| compound | system | functional | remark | isotropic ²⁷Al HFCC [MHz] | ²⁷Al anisotropic hyperfine constant b (A∥ = a + 2b) [MHz] |
|---|---|---|---|---|---|
| AlN | vanadium substitutional on Al, charge +1, spin 1/2, about Cs symmetry, nucleus: Al with 4 N at 1.88 to 1.92 Å, 3.12 Å from the atom with the most spin | HSE06 | sensitive to the k-mesh; rough, as it's sensitive to the k-mesh; the isotropic part lacks core polarization | 0.39 | 0.49 |
| alpha-Al2O3 | C(Al)-Ga(Al) complex, charge 0, spin 1/2, about C1 symmetry, nucleus: Al with 6 O at 1.75 to 2.17 Å, 3.15 Å from the atom with the most spin, mean of 2 alike | DD-PBE0 on HSE06 geometries | this charge is never the stable one; the isotropic part lacks core polarization | 13.1 | 1.35 |